First-principles data

HF2⁻-induced splitting of Si(GeH3)(OH)2-GeH3 (SiGe model cluster) at its Si–Ge bond under aqueous conditions, 6 further explicit waters, etchant at 1 mol/L, associative path; ωB97M-V/SMD//B3LYP-D4 (remark: this method missed its lab check); electronic energy of the reactant complex relative to the separated reactants -35.7 kJ/mol; electronic energy of the first transition state relative to the separated reactants (Si-F forms) -11.9 kJ/mol; electronic energy of the first intermediate relative to the separated reactants (adduct) -33.2 kJ/mol; electronic energy of the second transition state relative to the separated reactants (Si-Ge breaks) -15.7 kJ/mol; electronic energy of the second intermediate relative to the separated reactants (with the bond broken and a new group on the center) -33.5 kJ/mol; electronic energy of the third transition state relative to the separated reactants (H transfer) -13.1 kJ/mol
cleavage of the Si–O bond of Si(CH3)2(OH)–OSi(OH)3 in water by HO2⁻ acting without breaking its own O–O bond (cluster model of a low-k organosilicate dielectric), 3 further explicit waters, etchant at 1 mol/L, associative path; ωB97M-V/SMD//B3LYP-D4 (remark: this method missed its lab check); electronic energy of the reactant complex relative to the separated reactants -94.8 kJ/mol; electronic energy of the first transition state relative to the separated reactants (Si-O forms and H transfer) -32.5 kJ/mol; electronic energy of the intermediate relative to the separated reactants (adduct) -55.1 kJ/mol; electronic energy of the second transition state relative to the separated reactants (Si-O breaks) -24.4 kJ/mol; electronic energy of the product complex relative to the separated reactants -65.1 kJ/mol
the aqueous cleavage of the Mo-N bond of MoO2(OH)-NHMoO2OH (a cluster model of the oxidised surface of a nitride of Mo) by H2O2 (keeping its O-O bond), 3 further explicit waters, etchant at 1 mol/L, a path on which the metal first binds the new group; ωB97M-V/SMD//B3LYP-D4 (remark: this method missed its lab check; includes the metal's uptake of water; the metal may hold too few waters; forms with a further bridge, which can be much lower, were left out); electronic energy of the reactant complex relative to the separated reactants -100.0 kJ/mol; electronic energy of the first transition state relative to the separated reactants (Mo-O forms) -86.2 kJ/mol; electronic energy of the first intermediate relative to the separated reactants (with the bond whole and a new group other than water on the metal) -93.6 kJ/mol; electronic energy of the second transition state relative to the separated reactants (H transfer) -63.3 kJ/mol; electronic energy of the second intermediate relative to the separated reactants (with the bond whole and a new group other than water on the metal) -89.7 kJ/mol; electronic energy of the third transition state relative to the separated reactants (Mo-N breaks) -64.1 kJ/mol
the aqueous oxidation of the Si-C bond of Si(OH)2F-CH3 (a cluster model of a low-k organosilicate) by H2O2, 3 further explicit waters, etchant at 1 mol/L, multistep oxidation; ωB97M-V/SMD//B3LYP-D4 (remark: this method missed its lab check); electronic energy of the reactant complex relative to the separated reactants -41.9 kJ/mol; electronic energy of the first transition state relative to the separated reactants (Si-O forms and H transfer) 12.0 kJ/mol; electronic energy of the intermediate relative to the separated reactants (adduct) 9.0 kJ/mol; electronic energy of the product complex relative to the separated reactants -376.4 kJ/mol
the aqueous cleavage of the Ga-O bond of GaCl2(H2O)-OGa(OH)2(H2O) (a cluster model of Ga2O3) by H3PO4, 3 further explicit waters, etchant at 1 mol/L, a path on which the metal first binds the new group; ωB97M-V/SMD//B3LYP-D4 (remark: this method missed its lab check; includes the metal's uptake of water; the metal may hold too few waters; forms with a further bridge, which can be much lower, were left out); electronic energy of the reactant complex relative to the separated reactants -107.8 kJ/mol; electronic energy of the first transition state relative to the separated reactants (Ga-O forms) -92.9 kJ/mol; electronic energy of the second transition state relative to the separated reactants (Ga-O breaks) -74.0 kJ/mol; electronic energy of the product complex relative to the separated reactants -114.4 kJ/mol
aqueous-phase reaction of H2O with SiH2(SiH3)-SiH3 (Si cluster model) that breaks the Si-Si bond, no further explicit waters, etchant at 1 mol/L, direct path with no adduct; ωB97M-V/SMD//B3LYP-D4 (remark: this method missed its lab check); electronic energy of the reactant complex relative to the separated reactants -7.8 kJ/mol; electronic energy of the transition state relative to the separated reactants (Si-O forms, Si-Si breaks and H transfer) 147.5 kJ/mol; electronic energy of the product complex relative to the separated reactants -68.3 kJ/mol
aqueous oxidation of the Si-H bond of SiH3-H by peracetic acid with HF, 3 further explicit waters, etchant at 1 mol/L, its parts already together, one-step oxidation; ωB97M-V/SMD//B3LYP-D4 (remark: this method missed its lab check); electronic energy of the reactant complex relative to the separated reactants -12.6 kJ/mol; electronic energy of the transition state relative to the separated reactants (Si-O forms, H-O forms, Si-H breaks, O-O breaks and 4 H transfers) 100.0 kJ/mol; electronic energy of the product complex relative to the separated reactants -453.0 kJ/mol
the aqueous cleavage of the Si-O bond of SiF3-OSn(OH)3 (a cluster model of a silicate of Sn) by H3PO4, 3 further explicit waters, etchant at 1 mol/L, associative path; ωB97M-V/SMD//B3LYP-D4 (remark: this method missed its lab check; includes the metal's uptake of water; the metal may hold too few waters; forms with a further bridge, which can be much lower, were left out); electronic energy of the reactant complex relative to the separated reactants -136.6 kJ/mol; electronic energy of the first transition state relative to the separated reactants (Si-O forms) -105.4 kJ/mol; electronic energy of the first intermediate relative to the separated reactants (adduct) -139.8 kJ/mol; electronic energy of the second transition state relative to the separated reactants (2 H transfers) -103.4 kJ/mol; electronic energy of the second intermediate relative to the separated reactants (adduct) -120.6 kJ/mol; electronic energy of the third transition state relative to the separated reactants (Si-O forms) -110.0 kJ/mol
aqueous reaction of water with the SiO2 model cluster SiF3-OSiH3 that breaks the Si–O bond, 4 further explicit waters, in pure water, associative path; ωB97M-V/SMD//B3LYP-D4 (remark: this method missed its lab check); electronic energy of the reactant complex relative to the separated reactants -28.1 kJ/mol; electronic energy of the first transition state relative to the separated reactants (Si-O forms) -26.2 kJ/mol; electronic energy of the first intermediate relative to the separated reactants (adduct) -53.1 kJ/mol; electronic energy of the second transition state relative to the separated reactants (H transfer) -49.3 kJ/mol; electronic energy of the second intermediate relative to the separated reactants (adduct) -63.4 kJ/mol; electronic energy of the third transition state relative to the separated reactants (Si-O breaks and H transfer) -20.6 kJ/mol
the aqueous cleavage of the Si-H bond of Si(SiH3)2(OH)-H (a cluster model of silicon) by F⁻ with NH4⁺, 3 further explicit waters, etchant at 1 mol/L, its parts already together, associative path; ωB97M-V/SMD//B3LYP-D4 (remark: this method missed its lab check); electronic energy of the reactant complex relative to the separated reactants -47.2 kJ/mol; electronic energy of the first transition state relative to the separated reactants (Si-F forms) -28.1 kJ/mol; electronic energy of the intermediate relative to the separated reactants (adduct) -31.7 kJ/mol; electronic energy of the second transition state relative to the separated reactants (Si-H breaks and H transfer) 20.2 kJ/mol; electronic energy of the product complex relative to the separated reactants -78.9 kJ/mol
Si–Si bond oxidation by H2O2 in the presence of NH3 in water (Si(SiH3)3-SiH3 cluster model of Si), 3 further explicit waters, etchant at 1 mol/L, its parts already together, multistep oxidation; ωB97M-V/SMD//B3LYP-D4 (remark: this method missed its lab check); electronic energy of the reactant complex relative to the separated reactants -26.0 kJ/mol; electronic energy of the intermediate relative to the separated reactants (with the bond whole) -18.3 kJ/mol; electronic energy of the second transition state relative to the separated reactants (Si-O forms, Si-Si breaks and O-O breaks) 12.3 kJ/mol; electronic energy of the product complex relative to the separated reactants -503.5 kJ/mol
Zr–O bond cleavage in Zr(OH)F2-OZr(OH)3 (a cluster model of ZrO2) by H2O2 in aqueous solution with the reagent's O–O bond left intact, 3 further explicit waters, etchant at 1 mol/L, a path on which the metal first binds the new group; ωB97M-V/SMD//B3LYP-D4 (remark: this method missed its lab check; includes the metal's uptake of water; the metal may hold too few waters; forms with a further bridge, which can be much lower, were left out); electronic energy of the reactant complex relative to the separated reactants -149.8 kJ/mol; electronic energy of the first transition state relative to the separated reactants (Zr-O forms) -141.4 kJ/mol; electronic energy of the first intermediate relative to the separated reactants (with the bond whole and a new group other than water on the metal) -158.2 kJ/mol; electronic energy of the second transition state relative to the separated reactants (H transfer) -156.0 kJ/mol; electronic energy of the second intermediate relative to the separated reactants (with the bond whole and a new group other than water on the metal) -181.8 kJ/mol; electronic energy of the third transition state relative to the separated reactants (2 H transfers) -122.3 kJ/mol
the aqueous cleavage of the Si-Si bond of SiF3-SiH2OH (a cluster model of silicon) by water, 3 further explicit waters, in pure water, associative path; ωB97M-V/SMD//B3LYP-D4 (remark: this method missed its lab check); electronic energy of the reactant complex relative to the separated reactants -38.8 kJ/mol; electronic energy of the first transition state relative to the separated reactants (Si-O forms and H transfer) -19.1 kJ/mol; electronic energy of the first intermediate relative to the separated reactants (adduct) -50.7 kJ/mol; electronic energy of the second transition state relative to the separated reactants (Si-Si breaks) 34.7 kJ/mol; electronic energy of the second intermediate relative to the separated reactants (with the bond broken and a new group on the center) 23.8 kJ/mol; electronic energy of the third transition state relative to the separated reactants (2 H transfers) 37.6 kJ/mol
Si–N bond cleavage in SiF3-N(CH3)2 (a cluster model of SiCN) by H3PO4 in aqueous solution, 3 further explicit waters, etchant at 1 mol/L, associative path; ωB97M-V/SMD//B3LYP-D4 (remark: this method missed its lab check); electronic energy of the reactant complex relative to the separated reactants -32.1 kJ/mol; electronic energy of the first transition state relative to the separated reactants (Si-O forms and 4 H transfers) -18.5 kJ/mol; electronic energy of the first intermediate relative to the separated reactants (adduct) -127.5 kJ/mol; electronic energy of the second transition state relative to the separated reactants (Si-O forms) -107.5 kJ/mol; electronic energy of the second intermediate relative to the separated reactants (adduct) -153.8 kJ/mol; electronic energy of the third transition state relative to the separated reactants (H transfer) -141.6 kJ/mol
wet-etch step cleaving the Ge-H bond of GeH(SiH3)2-H (SiGe cluster model) with F⁻ and NH4⁺ in water, 3 further explicit waters, etchant at 1 mol/L, its parts already together, direct path with no adduct; ωB97M-V/SMD//B3LYP-D4 (remark: this method missed its lab check); electronic energy of the reactant complex relative to the separated reactants -24.2 kJ/mol; electronic energy of the transition state relative to the separated reactants (Ge-F forms, Ge-N forms, Ge-H breaks and H transfer) 105.1 kJ/mol; electronic energy of the product complex relative to the separated reactants 17.3 kJ/mol
the aqueous cleavage of the Si-O bond of Si(OSiH3)(CH3)2-OSiH3 (a cluster model of a low-k organosilicate) by F⁻, 3 further explicit waters, etchant at 1 mol/L, associative path; ωB97M-V/SMD//B3LYP-D4 (remark: this method missed its lab check); electronic energy of the reactant complex relative to the separated reactants -31.1 kJ/mol; electronic energy of the intermediate relative to the separated reactants (adduct) -13.9 kJ/mol; electronic energy of the second transition state relative to the separated reactants (Si-O breaks) 5.4 kJ/mol; electronic energy of the product complex relative to the separated reactants -5.3 kJ/mol